Simulation summary

formula; symmetry; case; theory; remark; result
CaAg4P2; Cmmm; -; PBEsol; -; "reflectance at 589 nm 47.94 %; refractive index at 589 nm 2.744; extinction coefficient at 589 nm 2.658; refractive index at 193 nm 1.346; extinction coefficient at 193 nm 1.577"
trigonal Li2AgF3; P-3m1; external pressure of 1.5 GPa; r2SCAN; doubtful; hole mass (harmonic mean over directions) 2.901 m_e
monoclinic C2H6Hg; P2_1/c; external pressure of 2 GPa; HSE06+D3; -; "lattice constant a 7.020 Å; lattice constant b 7.686 Å; lattice constant c 7.144 Å; density 4.482 g/cm³; mean distance to the nearest neighbour 1.201 Å; shortest distance from H to its first shell of neighbours 1.086 Å"
trigonal Au7Si2; P-3m1; -; PET-OMat-S (machine-learned potential); -; "elastic constant C11 122.4 GPa; elastic constant C12 149.1 GPa; elastic constant C13 102.8 GPa; elastic constant C33 108.0 GPa; elastic constant C44 -0.81 GPa"
triclinic ZnHg4S4Se; P1; -; r2SCAN; doubtful: two programs disagree under PBEsol; volume 25.3 Å³ per atom
rhombohedral RuZn2Cu4; R3m; -; HSE06; -; calculated band gap 0.00 eV
rhombohedral H4MnAs3NS6; R3; under biaxial strain of +2.25% in the (0001) plane; r2SCAN; -; magnetic moment 0.33 μB per atom
monoclinic SiO2; P2_1/c; under biaxial strain of -2.25% in the (100) plane; PBEsol; doubtful; "lattice constant a 14.06 Å; lattice constant b 4.919 Å; strain normal to the (100) plane 0.744 %"
cubic MnRhPdGa; F-43m; -; HSE06; -; calculated band gap 0.00 eV
tetragonal TiNb4C4; I4/m; ε_[110] = -1%, uniaxial; r2SCAN; -; "lattice constant c 4.493 Å; density 7.072 g/cm³; mean distance to the nearest neighbour 2.090 Å; shortest distance from C to its first shell of neighbours 2.075 Å; longest distance from C to its first shell of neighbours 2.317 Å; mean transverse strain 0.198 %"
rhombohedral K4PdP2; R-3m; -; rSCAN; -; calculated band gap 0.00 eV
trigonal In3Ga3P2As4; P3m1; -; r2SCAN; -; volume 24.7 Å³ per atom